r2SCAN run on VNbTi2O8 (Imm2) finished: ΔEf = -3.06 eV atom⁻¹